| Compound | System | Theory | Mean length of the stretching bonds [Å] |
|---|---|---|---|
| α-cristobalite SiO2(101) slab bearing 4.9 single silanols (≡Si-OH) per square nanometer of surface | band of the O-H stretch of weakly hydrogen-bonded OH bonded to Si (the lower in wavenumber of 2 such; 2 modes per cell) at the reacting site before the step O-H* + SiMe2(NMe2)2 → O-SiMe2(NMe2)* + HNMe2, cell covering 1.6 square nanometres | rev-vdW-DF2 | 0.981 |